* CuLi2Sb (F-43m), +2% biaxial strain in the (001) plane: DFT (r2SCAN) mean atomic volume 16.0 Å³ per atom
* TaRuIrCo (Pmmm), -0.8% uniaxial strain along [100]: MS2 DOS near EF (about ±0.2 eV) 0.744 states/eV per atom, average vF 4.003 10⁵ m/s
* Y2ScAlN4 (Cm): PET-OMAD-S+D3(BJ) (machine-learned potential) mean atomic volume 12.0 Å³ per atom
* Nb4Ta4SiCN4 (C222): DFT-PBEsol E_f -0.70 eV atom⁻¹
* CoPt3Ge4 (Pm), -0.8% biaxial strain in the (010) plane: DFT-PBE calculated VBM–CBM gap 0.00 eV
* Si4GeCSn2 (Cm), +1.5% biaxial strain in the (001) plane: DFT (r2SCAN) maximum distance from C to its first-shell neighbors 1.974 Å, strain along the (001) plane normal -1.036 %
* NbTaAg2O6 (R-3): optB88-vdW calculated VBM–CBM gap 1.38 eV
* HNiO2 (C2/m): DFT-PBEsol E_f -0.97 eV atom⁻¹ [observed: HNiO2 (phase not stated): formation enthalpy = -391.2 kJ/mol (298 K)]
* ScInF6 (P-3m1), on the lattice of YScF6: DFT-PBE average electron effective mass 0.59 m_e
* HfSnS4 (P2/m): SevenNet-l3i5+D3(BJ) (machine-learned potential) (remark: without LO-TO splitting) top zone-centre optical mode 326 cm-1
* InSc2B2N5 (Immm), at 6 GPa: PET-MAD-S 1.6 (machine-learned potential) mean atomic volume 9.7 Å³ per atom
* Ga4Br7 (R-3m), +1.5% biaxial strain in the (0001) plane, other dimensions held: HSE06@PBE calculated VBM–CBM gap 2.81 eV
* CuGaSSe (Cc), +1.5% biaxial strain in the (001) plane, other dimensions held: PET-OMat-S (machine-learned potential) E(ε) − E(0) 4.142 meV/atom, average in-plane stress (σxx + σyy)/2 (tensile > 0) 2.053 GPa
* Pt7Cu (Fm-3m): DFT-PBEsol DOS near EF (about ±0.2 eV) 1.198 states/eV per atom
* NaP2BiSe6 (P2_1), -1% biaxial strain in the (001) plane: HSE06@PBE (remark: doubtful: the k-points may have missed a band edge, or a crossing of bands) calculated VBM–CBM gap 2.54 eV
* Pd8In3Sn (P-6m2): MACE-MPA-0 (machine-learned potential) (remark: without LO-TO splitting) top zone-centre optical mode 184 cm-1